* CH3CH2CH3* → CH3CH2CH2* + H* on Ru(0001): harmonic transition-state theory on r2SCAN+rVV10//rev-vdW-DF2 (remark: the same calculation in rev-vdW-DF2 missed its lab check on barriers) log10 of the forward rate constant in s⁻¹ (200 °C) 7.2, log10 of the forward rate constant in s⁻¹ (300 °C) 8.1, log10 of the forward rate constant in s⁻¹ (400 °C) 8.7, log10 of the backward rate constant in s⁻¹ (300 °C, per site at unit coverages) 4.6, log10 of the reaction probability per collision from the gas (300 °C) -2.5